Relaxed structures from a DFT study of Bi on Ge's site in Ge (Fd-3m)

They can include metastable forms and reference structures, such as a clean host or a free molecule. Learned potentials proposed many of the starting structures, and made any amorphous part.

A periodic cell (BiGe255, charge +1), relaxed in HSE06:
256
Lattice="-11.372 11.372 11.372 11.372 -11.372 11.372 11.372 11.372 -11.372" pbc="T T T"
Ge 9.816 12.66 -9.817
Ge 14.219 8.522 -8.524
Ge 11.387 11.329 -8.486
Ge 8.485 14.231 -8.486
Ge 7.104 7.102 -7.104
Ge 9.942 9.923 -7.08
Ge 7.08 12.785 -7.08
Ge 8.53 5.684 -5.685
Ge 5.686 8.529 -5.686
Ge 11.374 8.513 -5.67
Ge 8.526 11.369 -5.677
Ge 5.67 14.217 -5.67
Ge 12.791 4.264 -4.264
Ge 4.264 7.107 -4.265
Ge 9.949 7.098 -4.255
Ge 15.631 7.11 -4.267
Ge 7.104 9.947 -4.259
Ge 12.791 9.949 -4.261
Ge 4.255 12.792 -4.255
Ge 9.947 12.79 -4.257
Ge 7.106 15.635 -4.261
Ge 4.267 18.474 -4.267
Ge 8.532 2.843 -2.844
Ge 14.211 2.842 -2.844
Ge 5.692 5.69 -2.847
Ge 11.372 5.681 -2.838
Ge 17.049 5.688 -2.845
Ge 2.847 8.535 -2.847
Ge 8.53 8.528 -2.841
Ge 5.685 11.373 -2.841
Ge 2.838 14.216 -2.838
Ge 2.845 19.892 -2.845
Ge 12.792 1.423 -1.419
Ge 18.462 1.423 -1.42
Ge 4.28 4.263 -1.42
Ge 9.951 4.262 -1.419
Ge 15.629 4.267 -1.424
Ge 1.419 7.124 -1.42
Ge 7.11 7.108 -1.419
Ge 12.791 7.107 -1.421
Ge 9.95 9.95 -1.42
Ge 4.265 9.954 -1.42
Ge 1.419 12.794 -1.419
Ge 7.107 12.793 -1.42
Ge 4.264 15.635 -1.421
Ge 1.424 18.472 -1.424
Ge 8.532 -0.001 0.001
Ge 14.211 -0.001 0
Bi -0.001 2.843 0
Ge 5.7 2.843 0
Ge 11.371 2.843 0
Ge 17.043 2.843 0
Ge 2.886 5.729 -0.016
Ge 8.532 5.687 0
Ge 14.211 5.687 0.001
Ge -0.001 8.544 0
Ge 5.701 8.545 -0.002
Ge 11.372 8.529 0
Ge 2.844 11.375 0
Ge 8.533 11.376 -0.001
Ge -0.001 14.215 0
Ge 5.685 14.215 0
Ge 2.844 17.054 0.001
Ge -0.001 19.886 0
Ge 12.791 -1.422 1.421
Ge 4.28 1.423 1.42
Ge 9.951 1.423 1.42
Ge 15.629 1.418 1.425
Ge 7.114 4.267 1.425
Ge 12.792 4.262 1.42
Ge 18.463 4.263 1.42
Ge -1.42 7.124 1.42
Ge 4.291 7.134 1.43
Ge 9.952 7.107 1.422
Ge 15.633 7.108 1.42
Ge 1.424 9.957 1.425
Ge 7.116 9.959 1.423
Ge -1.42 12.794 1.42
Ge 4.264 12.795 1.422
Ge 1.419 15.635 1.42
Ge -1.425 18.472 1.425
Ge 4.265 18.476 1.42
Ge 1.42 21.306 1.42
Ge 1.555 4.398 1.555
Ge 8.53 -2.843 2.842
Ge 5.692 -0.004 2.848
Ge 11.373 0.005 2.838
Ge 17.049 -0.003 2.846
Ge 8.532 2.842 2.844
Ge 14.211 2.843 2.844
Ge 5.694 5.689 2.846
Ge 11.371 5.681 2.839
Ge 17.052 5.69 2.847
Ge -2.848 8.535 2.847
Ge 2.845 8.537 2.846
Ge 8.53 8.529 2.841
Ge 14.213 8.528 2.842
Ge -0.001 11.375 2.844
Ge 5.686 11.373 2.841
Ge 11.371 11.371 2.84
Ge -2.839 14.216 2.839
Ge 2.838 14.214 2.838
Ge 8.527 14.214 2.84
Ge 0 17.054 2.844
Ge 5.685 17.056 2.842
Ge -2.846 19.892 2.846
Ge 2.886 2.827 2.886
Ge -0.016 5.729 2.886
Ge 7.104 -4.262 4.259
Ge 4.264 -1.422 4.265
Ge 9.949 -1.412 4.255
Ge 15.631 -1.425 4.268
Ge 1.42 1.423 4.282
Ge 7.11 1.423 4.266
Ge 12.791 1.422 4.265
Ge -1.42 4.263 4.281
Ge 4.291 4.272 4.291
Ge 9.952 4.264 4.265
Ge 15.633 4.263 4.266
Ge -4.265 7.107 4.265
Ge 1.429 7.134 4.292
Ge 7.112 7.11 4.268
Ge 12.794 7.098 4.256
Ge 9.952 9.949 4.261
Ge -1.42 9.954 4.266
Ge 4.267 9.955 4.268
Ge -4.256 12.792 4.256
Ge 1.421 12.795 4.265
Ge 7.106 12.795 4.261
Ge -1.422 15.635 4.265
Ge 4.255 15.637 4.255
Ge 1.419 18.476 4.266
Ge 14.219 -5.682 5.68
Ge 5.686 -2.843 5.686
Ge 11.374 -2.827 5.67
Ge 2.847 -0.004 5.693
Ge 8.53 0.001 5.686
Ge 14.213 0.002 5.687
Ge -0.001 2.843 5.701
Ge 5.701 2.84 5.702
Ge 11.372 2.843 5.686
Ge -2.848 5.69 5.692
Ge 2.845 5.688 5.695
Ge 8.53 5.684 5.687
Ge 14.213 5.684 5.686
Ge -5.687 8.529 5.687
Ge -0.003 8.545 5.702
Ge 5.685 8.529 5.686
Ge 11.369 8.513 5.671
Ge -2.842 11.373 5.686
Ge 2.841 11.373 5.687
Ge 8.524 11.368 5.68
Ge -5.671 14.217 5.671
Ge -0.001 14.215 5.686
Ge 5.67 14.212 5.67
Ge 2.841 17.056 5.686
Ge 9.942 -4.238 7.081
Ge 7.104 -1.416 7.105
Ge 12.791 -1.418 7.106
Ge 4.265 1.423 7.111
Ge 9.95 1.423 7.107
Ge 1.424 4.267 7.115
Ge 7.116 4.266 7.117
Ge 12.793 4.263 7.108
Ge -1.42 7.108 7.111
Ge 4.267 7.11 7.113
Ge 9.952 7.104 7.107
Ge -4.26 9.947 7.105
Ge 7.107 9.95 7.107
Ge 12.801 9.924 7.081
Ge 1.422 9.959 7.117
Ge -7.081 12.785 7.081
Ge -1.421 12.793 7.108
Ge 4.26 12.795 7.106
Ge -4.262 15.634 7.107
Ge 7.08 15.644 7.081
Ge 11.387 -5.643 8.486
Ge 2.841 -2.843 8.531
Ge 8.526 -2.835 8.527
Ge 0 -0.002 8.533
Ge 5.685 0.001 8.531
Ge 11.372 0.003 8.528
Ge -2.845 2.843 8.533
Ge 2.844 2.842 8.533
Ge 8.533 2.842 8.534
Ge -5.686 5.684 8.531
Ge -0.001 5.687 8.533
Ge 5.686 5.684 8.531
Ge 11.371 5.683 8.528
Ge -2.842 8.528 8.531
Ge 2.841 8.529 8.531
Ge 8.524 8.523 8.525
Ge 11.356 11.329 8.486
Ge -5.678 11.369 8.527
Ge -0.002 11.376 8.534
Ge 5.679 11.368 8.525
Ge -8.487 14.231 8.486
Ge 8.485 14.199 8.486
Ge 9.816 -6.974 9.817
Ge -9.818 12.66 9.817
Ge 7.08 -4.238 9.943
Ge 4.255 -1.413 9.949
Ge 9.947 -1.415 9.948
Ge -4.256 7.098 9.95
Ge -7.082 9.924 9.943
Ge -4.258 12.79 9.948
Ge 1.419 1.423 9.952
Ge 7.107 1.423 9.951
Ge -1.42 4.262 9.952
Ge 4.264 4.264 9.952
Ge 9.952 4.263 9.953
Ge 1.421 7.108 9.952
Ge 7.106 7.104 9.953
Ge -1.421 9.95 9.951
Ge 4.26 9.949 9.952
Ge 9.951 9.934 9.952
Ge 8.485 -5.643 11.388
Ge 5.67 -2.827 11.375
Ge 2.838 0.004 11.373
Ge 8.527 0.003 11.373
Ge -0.001 2.843 11.372
Ge 5.686 2.843 11.372
Ge -2.839 5.681 11.373
Ge 2.838 5.681 11.371
Ge 8.527 5.682 11.372
Ge -5.671 8.513 11.375
Ge -0.001 8.529 11.372
Ge 5.67 8.513 11.37
Ge -8.487 11.329 11.388
Ge 8.485 11.329 11.356
Ge 1.421 -1.422 12.792
Ge 7.106 -1.418 12.792
Ge -1.42 1.423 12.793
Ge 4.264 1.421 12.792
Ge -4.265 4.264 12.792
Ge 1.419 4.262 12.793
Ge 7.107 4.263 12.794
Ge -1.422 7.108 12.792
Ge 4.255 7.098 12.795
Ge -4.262 9.949 12.792
Ge 7.08 9.923 12.802
Ge 5.686 0.002 14.214
Ge 2.844 2.843 14.212
Ge 0 5.687 14.212
Ge 5.685 5.684 14.213
Ge 2.841 8.528 14.213
Ge 4.267 -1.425 15.631
Ge 1.424 1.418 15.63
Ge -1.425 4.267 15.629
Ge 4.265 4.263 15.633
Ge 1.419 7.109 15.633
Ge 2.845 -0.003 17.05
Ge -0.001 2.843 17.043
Ge -2.846 5.688 17.05
Ge -1.42 1.423 18.463
Ge 1.419 4.263 18.463

A periodic cell (BiGe255, charge +1), relaxed in r2SCAN:
256
Lattice="-11.352 11.352 11.352 11.352 -11.352 11.352 11.352 11.352 -11.352" pbc="T T T"
Ge 9.794 12.633 -9.795
Ge 14.193 8.508 -8.509
Ge 11.366 11.307 -8.469
Ge 8.468 14.205 -8.469
Ge 7.091 7.089 -7.091
Ge 12.768 7.091 -7.093
Ge 9.924 9.905 -7.066
Ge 7.066 12.763 -7.067
Ge 8.515 5.674 -5.675
Ge 14.187 5.674 -5.676
Ge 5.675 8.514 -5.676
Ge 11.354 8.497 -5.659
Ge 8.51 11.349 -5.667
Ge 5.658 14.193 -5.659
Ge 12.768 4.257 -4.257
Ge 4.256 7.095 -4.257
Ge 15.602 7.098 -4.26
Ge 7.091 9.93 -4.251
Ge 12.768 9.932 -4.253
Ge 7.093 15.607 -4.253
Ge 4.259 18.441 -4.26
Ge 9.931 7.085 -4.247
Ge 4.246 12.77 -4.247
Ge 9.929 12.768 -4.249
Ge 8.516 2.838 -2.839
Ge 14.186 2.838 -2.839
Ge 5.681 5.68 -2.842
Ge 11.352 5.671 -2.832
Ge 17.018 5.679 -2.84
Ge 2.841 8.52 -2.842
Ge 8.515 8.513 -2.836
Ge 5.674 11.354 -2.836
Ge 2.832 14.191 -2.833
Ge 5.676 17.026 -2.836
Ge 2.84 19.857 -2.84
Ge 12.769 1.421 -1.416
Ge 18.429 1.42 -1.417
Ge 4.272 4.255 -1.417
Ge 9.933 4.255 -1.416
Ge 15.601 4.26 -1.422
Ge 1.416 7.111 -1.417
Ge 7.097 7.096 -1.417
Ge 12.768 7.095 -1.418
Ge 4.257 9.936 -1.417
Ge 9.932 9.933 -1.417
Ge 1.416 12.772 -1.416
Ge 7.094 12.771 -1.417
Ge 4.256 15.607 -1.418
Ge 1.421 18.44 -1.422
Ge 8.516 -0.001 0.001
Ge 14.186 -0.001 0
Bi 0 2.838 0
Ge 5.69 2.838 0
Ge 11.351 2.838 0
Ge 17.012 2.838 0
Ge 2.881 5.721 -0.015
Ge 8.516 5.677 0
Ge 14.186 5.677 0.001
Ge -0.001 8.529 0
Ge 5.692 8.531 -0.002
Ge 11.351 8.514 0.001
Ge 2.838 11.355 0
Ge 8.518 11.357 0
Ge -0.001 14.19 0
Ge 5.675 14.19 0
Ge 2.838 17.025 0.001
Ge -0.001 19.851 0
Ge 12.768 -1.419 1.419
Ge 4.272 1.42 1.418
Ge 9.933 1.421 1.417
Ge 15.601 1.416 1.423
Ge 7.101 4.26 1.423
Ge 12.769 4.255 1.417
Ge 18.429 4.255 1.418
Ge -1.419 7.112 1.418
Ge 4.284 7.123 1.427
Ge 9.933 7.095 1.419
Ge 15.604 7.096 1.418
Ge 1.421 9.94 1.423
Ge 7.103 9.943 1.421
Ge -1.418 12.772 1.417
Ge 4.256 12.772 1.419
Ge 1.416 15.608 1.417
Ge -1.423 18.44 1.423
Ge 4.257 18.443 1.418
Ge 1.416 21.268 1.418
Ge 1.556 4.395 1.558
Ge 8.515 -2.838 2.837
Ge 14.187 -2.839 2.837
Ge 5.681 -0.004 2.843
Ge 11.352 0.005 2.833
Ge 17.018 -0.003 2.841
Ge 8.516 2.837 2.84
Ge 14.186 2.838 2.84
Ge 5.683 5.679 2.841
Ge 11.35 5.671 2.833
Ge 17.021 5.68 2.843
Ge -2.843 8.52 2.843
Ge 2.84 8.523 2.841
Ge 8.514 8.514 2.837
Ge 14.187 8.513 2.837
Ge -0.002 11.355 2.84
Ge 5.675 11.353 2.837
Ge 11.35 11.351 2.835
Ge -2.834 14.191 2.833
Ge 2.832 14.189 2.833
Ge 8.512 14.189 2.835
Ge -0.001 17.025 2.84
Ge 5.674 17.026 2.837
Ge -2.842 19.857 2.841
Ge 2.881 2.823 2.883
Ge -0.017 5.721 2.883
Ge 9.931 -1.409 4.248
Ge 12.771 7.085 4.248
Ge -4.249 12.77 4.248
Ge 4.246 15.61 4.248
Ge 7.091 -4.254 4.252
Ge 12.768 -4.256 4.254
Ge 4.256 -1.419 4.258
Ge 15.602 -1.422 4.261
Ge 1.416 1.42 4.274
Ge 7.097 1.42 4.259
Ge 12.768 1.419 4.258
Ge -1.419 4.255 4.274
Ge 4.284 4.265 4.286
Ge 9.933 4.257 4.258
Ge 15.604 4.255 4.259
Ge -4.258 7.095 4.258
Ge 1.426 7.123 4.286
Ge 7.099 7.098 4.261
Ge -1.419 9.937 4.259
Ge 4.259 9.938 4.261
Ge 9.933 9.932 4.254
Ge 1.417 12.773 4.258
Ge 7.092 12.772 4.254
Ge -1.42 15.607 4.258
Ge 14.193 -5.672 5.671
Ge 5.675 -2.838 5.677
Ge 11.354 -2.821 5.66
Ge 2.841 -0.004 5.683
Ge 8.515 0.001 5.676
Ge 14.187 0.002 5.677
Ge -0.001 2.838 5.691
Ge 5.692 2.835 5.693
Ge 11.351 2.838 5.676
Ge -2.843 5.68 5.683
Ge 2.84 5.679 5.685
Ge 8.514 5.674 5.677
Ge 14.187 5.674 5.676
Ge -5.677 8.514 5.677
Ge -0.004 8.531 5.693
Ge 5.675 8.514 5.676
Ge 11.348 8.497 5.66
Ge 8.509 11.348 5.67
Ge -2.838 11.354 5.676
Ge 2.835 11.354 5.677
Ge -5.66 14.193 5.66
Ge -0.001 14.19 5.677
Ge 5.658 14.187 5.66
Ge 9.924 -4.229 7.067
Ge 7.091 -1.414 7.092
Ge 12.768 -1.415 7.094
Ge 4.257 1.421 7.099
Ge 9.932 1.42 7.095
Ge 1.421 4.26 7.103
Ge 7.104 4.258 7.105
Ge 12.77 4.255 7.095
Ge -1.418 7.096 7.099
Ge 4.259 7.098 7.101
Ge 9.934 7.091 7.094
Ge -4.253 9.93 7.092
Ge 1.419 9.943 7.105
Ge 7.094 9.933 7.095
Ge 12.778 9.905 7.067
Ge -7.068 12.763 7.067
Ge -1.419 12.771 7.095
Ge 4.252 12.773 7.094
Ge -4.255 15.607 7.094
Ge 7.066 15.617 7.068
Ge 11.366 -5.632 8.47
Ge 2.835 -2.837 8.516
Ge 8.51 -2.829 8.511
Ge -0.001 -0.001 8.518
Ge 5.674 0.001 8.516
Ge 11.351 0.003 8.513
Ge -2.84 2.838 8.518
Ge 2.838 2.837 8.518
Ge 8.518 2.837 8.519
Ge -0.002 5.677 8.518
Ge 5.675 5.674 8.516
Ge 11.35 5.673 8.513
Ge -2.838 8.513 8.516
Ge 2.835 8.515 8.516
Ge 8.509 8.508 8.51
Ge -5.669 11.349 8.512
Ge 5.669 11.348 8.51
Ge 11.336 11.307 8.47
Ge -0.002 11.357 8.52
Ge -8.471 14.205 8.47
Ge 8.468 14.175 8.47
Ge 9.794 -6.957 9.796
Ge -9.796 12.632 9.795
Ge 7.066 -4.229 9.925
Ge 4.246 -1.409 9.932
Ge 9.928 -1.412 9.93
Ge 1.416 1.421 9.934
Ge 7.093 1.421 9.934
Ge -1.418 4.255 9.934
Ge 4.256 4.257 9.935
Ge 9.934 4.256 9.936
Ge -4.248 7.085 9.932
Ge 1.418 7.095 9.935
Ge 7.093 7.091 9.935
Ge -7.068 9.905 9.926
Ge -1.419 9.933 9.934
Ge 4.252 9.932 9.935
Ge 9.933 9.916 9.935
Ge -4.251 12.768 9.93
Ge 5.658 8.497 11.35
Ge 8.469 11.308 11.337
Ge 8.468 -5.631 11.368
Ge 5.658 -2.821 11.355
Ge 2.832 0.005 11.354
Ge 8.512 0.003 11.353
Ge -0.001 2.838 11.352
Ge 5.675 2.838 11.352
Ge -2.834 5.671 11.354
Ge 2.832 5.671 11.351
Ge 8.512 5.673 11.352
Ge -5.66 8.497 11.355
Ge -0.001 8.514 11.352
Ge -8.471 11.307 11.368
Ge 1.417 -1.419 12.77
Ge 7.092 -1.415 12.77
Ge -1.418 1.421 12.771
Ge 4.256 1.419 12.77
Ge -4.258 4.257 12.77
Ge 1.416 4.255 12.771
Ge 7.093 4.255 12.771
Ge -1.42 7.095 12.77
Ge 4.246 7.085 12.773
Ge -4.254 9.932 12.77
Ge 7.066 9.905 12.78
Ge 5.675 0.002 14.189
Ge 2.838 2.838 14.187
Ge -0.001 5.677 14.187
Ge 5.674 5.674 14.189
Ge 4.259 -1.422 15.604
Ge 1.421 1.416 15.602
Ge -1.423 4.26 15.602
Ge 4.257 4.255 15.606
Ge 2.84 -0.003 17.02
Ge -0.001 2.838 17.014
Ge -2.842 5.679 17.02
Ge -1.419 1.42 18.431
Ge 1.416 4.255 18.431
